First-principles data

CdHg3ZnTe5 [Imm2], (100) surface, 6.8 Å film by vdW-DF-cx → electron affinity 3.85 eV
NaBaBO₃ [C2/m, monoclinic], point defect N_{O} (site 1 of 2), 1 of 24 replaced by r²SCAN → calculated gap between filled and empty levels 1.950 eV
MgMnHfSe4 [Imma], Bi substituting for Mn, 1 in 4 by r2SCAN+rVV10 (remark: doubtful: the moment doesn't fit the electron count, so bands are partly filled on this k-mesh) → net spin moment of the cell 5.335 μB, largest spin moment on one atom 4.514 μB
Cs₂ThI₆ [Fm-3m, cubic] by PBEsol → bulk modulus 10 GPa
HfZrNb₂N₄ [C2/m, monoclinic] by LDA (remark: doubtful: it includes the strain energy of another functional's geometry) → formation energy -1.81 eV per atom
IrSb(11-20) surface [P6₃/mmc, hexagonal], film thickness 12.0 Å by HSE06 → work function 5.02 eV
HfTi₂S₃Se₃ [Cm, monoclinic] by r2SCAN+D3(BJ) → volume 21.5 Å³ per atom
FeCoZn(1 1 0) surface [I4mm, tetragonal], film thickness 10.1 Å by HISS → calculated band gap 0.00 eV